Compound, Case, Functional, Remark, Electron affinity χ [eV]
chromium sulfide chloride (CrSCl), nanosheet, LAK, doubtful, 4.9
Pb2Bi2S5, "nanosheet, double layer, interlayer rotation 180°, S over a subsurface S site", HSE06, "doubtful: the run may have ended in a false, metastable or unconverged electronic or spin state", 5.2
scandium(III) selenide (Sc2Se3), "nanosheet, parallel bilayer, Se-on-Sc stacking", WC, -, 5.0
WSTe, "nanosheet, parallel bilayer, S-on-W stacking", r2SCAN, doubtful, 3.1
Po3Bi2, "nanosheet, bilayer, parallel stacking, Po above subsurface Po", r²SCAN+D3(BJ), -, 4.5
Te2As2S, "nanosheet, 180°-twisted bilayer, Te-on-S stacking", sX-LDA, -, 4.2
Ca2In2S5, "nanosheet, parallel bilayer, S-on-S stacking", HSE06+D3, -, 4.4
Ga2TeSe, "nanosheet, 180°-twisted bilayer, Se-on-Te stacking", HSEsol, doubtful, 3.6